Formula, Symmetry, System, Theory, Remark, Result
PdAsO4, I4_1md, -, OFR2, -, density of states within about 0.4 eV of the Fermi energy 0.328 states/eV per atom
ordered Sn0.5Ge0.25Si0.25, Cm, "neutral antisite germanium on the silicon sublattice (Ge_Si) (site 1 of 3), 24 atoms per supercell, pure elements as reference", DFT-r2SCAN, -, energy of formation -0.2 eV
BaZnP, C2/m, "(100) surface, 11.4 Å slab", DFT-r2SCAN, -, electron affinity χ 2.8 eV
Sc2RhGa3, P6_3/mmc, "(10-10) surface, 13.6 Å slab", optB88-vdW, -, workfunction 3.7 eV
ThZrTiO6, Cm, "(010) surface, 7.8 Å film", DFT-PBEsol, -, theoretical smallest direct gap 3.278 eV
CeH2P2O6, P-3m1, "ultrathin sheet, 1 monolayer", r2SCAN+D3(BJ), -, valence band maximum below the vacuum level 7.0 eV
YAgSe2, P-42_1m, "(001) surface, 4.3 Å slab", DFT-PBEsol, -, surface formation energy 0.3 J/m²
MoPt2, Cmcm, -, r2SCAN-L, -, density of states within about 0.4 eV of the Fermi energy 0.594 states/eV per atom
Sn2GeSeTe2, P3m1, "neutral missing selenium atom (V_Se) (next to 3 Ge and 3 Sn), 48 atoms per supercell, pure elements as reference", DFT-HSE06, doubtful: it includes the strain energy of another functional's geometry, energy of formation 2.6 eV
FeRh2Al3, P4/mmm, "(101) surface, 8.3 Å slab", SevenNet-0 (machine-learned potential), -, surface formation energy 2.5 J/m²
Fe2RhAu, I4/mmm, "(100) surface, 3.8 Å film", MS-B86bl, doubtful: it includes the strain energy of another functional's geometry, surface formation energy 2.0 J/m²
MnSbSe2Br, Pnma, "(010) surface, 7.9 Å slab", HISS, not the ground state, largest local magnetic moment (spin contribution) 4.620 μB
Fe2Ir, Cmcm, "(001) surface, 4.0 Å slab", DFT (LDA), not the ground state, theoretical band gap 0.0 eV
Sc2Co3Cu3Au, Cm, -, BEEF-vdW, -, net spin moment 0.3 Bohr magnetons per atom
Fe2Pt4Ni3, C2/m, "(110) surface, 10.2 Å film", DFT-PBEsol, -, density of states within about 0.2 eV of the Fermi energy 1.103 states/eV per atom; DOS spin polarization near E_F -42.58 %; largest local magnetic moment (spin contribution) 3.172 μB
ordered InP0.5As0.5, P3m1, "silicon at the phosphorus position (Si_P) (site 3 of 4), 1 in every 12 substituted", DFT-PBEsol, -, ΔE_sub 1.5 eV
stishovite (SiO2), P4_2/mnm, -, DFT-PBEsol, -, hole effective mass (harmonic mean over directions) 1.223 m0
Sm2CN2O2, P-3m1, "(11-20) surface, 9.5 Å film", MACE-MPA-0 (machine-learned potential), -, surface formation energy 1.0 J/m²
Ta2SnSe4, Imm2, "(100) surface, 6.8 Å film", DFT-r2SCAN, -, workfunction 4.4 eV
H4NI phase III, -, -, GLLB-SC, -, theoretical band gap 6.6 eV
In2TeS, -, sheet, rev-vdW-DF2, doubtful, electron affinity χ 5.0 eV
IrAuSn4, -, "film with its surfaces parallel to the (101) planes, ≈11-Å-thick layer, film plane {111} in the underlying cubic frame", DFT-HSE06, -, workfunction 4.2 eV
PdF2-type CoF2, -, "neutral missing fluorine atom (V_F), 24-atom supercell, F-rich conditions", DFT-PBEsol, not the ground state, energy of formation 4.2 eV
Zr2TeSe, Amm2, -, DFT (LDA), doubtful: it includes the strain energy of another functional's geometry, formation energy per atom -1.1 eV per atom